We ran DFT-PBEsol on In on Sc's site in Al3Sc (Pm-3m) (remark: not checked against measurements) and found that its ΔEf relative to the most stable In site (Al-rich limit set by E_f = 0 for a native defect) is 0.45 eV, its ΔEf relative to the most stable In site (Sc-rich limit set by E_f = 0 for a native defect) is 3.83 eV and its ΔEf relative to the most stable In site (midpoint chemical potentials) is 2.14 eV.
We ran DFT-r2SCAN on In on Si's site in NiSi (Pnma) (remark: not checked against measurements) and found that its ΔEf relative to the most stable In site (Ni-rich limit set by E_f = 0 for a native defect) is 0.00 eV, its ΔEf relative to the most stable In site (Si-rich limit set by E_f = 0 for a native defect) is 0.16 eV and its ΔEf relative to the most stable In site (midpoint chemical potentials) is 0.00 eV.
When indium replacing silicon in molybdenum disilicide (I4/mmm) is calculated with RPBE (remark: not checked against measurements), the ΔEf relative to the most stable In site (Mo-rich limit set by E_f = 0 for a native defect) is 0.00 eV, the ΔEf relative to the most stable In site (Si-rich limit set by E_f = 0 for a native defect) is 1.70 eV and the ΔEf relative to the most stable In site (midpoint chemical potentials) is 0.00 eV.
When In on Si's site in TiSi2 (Fddd) (with a the shortest axis and c the longest) is calculated with DFT-r2SCAN (remark: not checked against measurements), the ΔEf relative to the most stable In site (Ti-rich limit set by E_f = 0 for a native defect) is 0.00 eV, the ΔEf relative to the most stable In site (Si-rich limit set by E_f = 0 for a native defect) is 2.15 eV and the ΔEf relative to the most stable In site (midpoint chemical potentials) is 0.00 eV.